Calculations on orthorhombic MgGa2GeN4 in Pmn21, orthorhombic with DD-RSH-CAM with spin-orbit coupling yield a calculated excess of the least direct gap over the band gap by DD-RSH-CAM of 0.00 eV.
With DD-RSH-CAM, we obtain for orthorhombic MgBe2O3 in Cmc21, orthorhombic a calculated excess of the least direct gap over the band gap by DD-RSH-CAM of 0.00 eV.